{"compound": "C15 ScNi₂", "system": "(311) face, spin-paired calculation", "method": "r2SCAN", "work function φ [eV]": 3.91}
{"compound": "Zr₄PtGa", "space_group": "#124", "system": "(101) face", "method": "r2SCAN", "work function φ [eV]": 3.67}
{"compound": "TiV4W", "space_group": "C2/m", "system": "(31-2) surface", "method": "r2SCAN", "work function φ [eV]": 4.63}
{"compound": "La₂Pt₄AlSi₃", "space_group": "#115", "system": "(112) face", "method": "r2SCAN", "work function φ [eV]": 3.76}